Computed values

We ran r2SCAN with semicore states on a Zn atom (bonded to 4 O at 1.90 to 1.99 Å) in amorphous In-Zn mixed oxide with a molar In-to-Zn ratio of 2:1 (undefected host, quenched structure no. 7) (remark: such values missed their lab check; a learned potential made the glass) and found that its quadrupole coupling C_Q of ⁶⁷Zn is 19.7 MHz. When the gas-phase protolysis Pt(MeCp)(CH3)3 + (CH3)3CNH2 → Pt((CH3)3CNH)(MeCp)(CH3)2 + CH4 is calculated with ωB97M-V//ωB97X-D3(BJ) (remark: this method missed its lab check on activation energies), the activation enthalpy at 298 K (from separated reactants, singlet path) is 191.8 kJ/mol.